Li3Te3Tl [Pm-3m, no. 221], substitutional Hg impurity at the Tl site, 1 out of 4 by r2SCAN (remark: doubtful: the average over energy may be far from the value at the Fermi level itself, and can even change the other way) => average DOS within approximately ±0.4 eV of the Fermi level 0.359 states/eV per atom
Al3Ga3As4P2 [Cm] by PET-MAD-S 1.6 (machine-learned potential) => Hill shear modulus 42.43 GPa, VRH Young's modulus 105.9 GPa, max. Γ phonon freq. (computed cell) 415.4 cm^-1, energy relative to the composition-weighted average of AlGaAs2 and AlGaP2 in their Cm forms 12.34 meV atom⁻¹
FeGa3 [P42/mnm, no. 136], (001)-oriented surface, 9.7 Å thin film by SCAN => maximum local spin moment 1.987 μ_B
Ca2F6Pb [P-3m1, no. 164], (10-10)-oriented surface, 13.9 Å thin film by RPBE (remark: doubtful: it includes the strain energy of another functional's geometry) => specific surface energy 0.58 J m⁻²
Ge5Pb [C2/m, no. 12] by PBE => volume 26.7 Å³/atom
Ge3O4Sn, 2D form by r2SCAN (remark: doubtful: the cell and its end members may not have kept one structure) => ΔE_mix vs. isostructural 2D SnO and 2D GeO -0.338 meV atom⁻¹
2H-AuAlO2 [P63/mmc] by PBE => volume 11.5 Å³/atom
GaAl3N3P [P3m1] by PBE => average DOS within approximately ±0.4 eV of the Fermi level 0.064 states/eV per atom